{"compound": "hydroxylated monoclinic ZrO2 (-111) facet with 4.5 μ-OH groups per nm²", "system": "C atom (in C6H17HfN2O; bonded to 3 H and N; one of 2 alike) of the adsorbed product of the step O-Hf(NEtMe)3* + H2O → O-Hf(NEtMe)2(OH)* + HNEtMe (earlier: Hf(NEtMe)4 binds at O-H and loses NEtMe as HNEtMe), adsorbed at an areal density of 0.75/nm²", "method": "r2SCAN+rVV10", "remark": "the product may have lower forms", "min. C-H bond distance [angstrom]": 1.09, "longest C–H bond length [angstrom]": 1.10, "d(C–N) [angstrom]": 1.45, "height along the surface normal, measured from the adsorbate-free slab's topmost heavy atom [angstrom]": 4.1}
{"compound": "clean Si-Co-Si trilayer-terminated CoSi2(111)", "system": "C atom (bonded to 3 H and N; one of 6 alike) of intact adsorbed ZrCp(NMe2)3, adsorbed at an areal density of 0.91/nm²", "method": "r2SCAN+rVV10", "remark": "partly dissociated, with a bond stretched by over 18%", "min. C-H bond distance [angstrom]": 1.09, "longest C–H bond length [angstrom]": 1.10}
{"compound": "a-HfO2 functionalized with OH at 6.7 groups/nm²", "system": "C atom (bonded to 3 H and N; one of 2 alike) of intact adsorbed SiH3(NMe2), adsorbed at an areal density of 0.84/nm²", "method": "r2SCAN+rVV10", "remark": "one small patch, and a learned potential made the glass", "min. C-H bond distance [angstrom]": 1.09, "longest C–H bond length [angstrom]": 1.10, "d(C–N) [angstrom]": 1.48, "height along the surface normal, measured from the adsorbate-free slab's topmost heavy atom [angstrom]": -0.1}
{"compound": "diamond(111):H with one H bonded to every top-layer C", "system": "C atom (in C3H9Si; bonded to 3 H and Si; one of 3 alike) of the adsorbed product of the step C-H* + SiMe3(NMe2) → C-SiMe3* + HNMe2, adsorbed at an areal density of 1.14/nm²", "method": "r2SCAN+rVV10", "remark": "the product may have lower forms", "min. C-H bond distance [angstrom]": 1.09, "longest C–H bond length [angstrom]": 1.10, "d(C–Si) [angstrom]": 1.90, "height along the surface normal, measured from the adsorbate-free slab's topmost heavy atom [angstrom]": 3.1}